When Co3Al2 (R-3m) is calculated with DFT (PBEsol), the atomic volume is 12.3 Å^3/atom.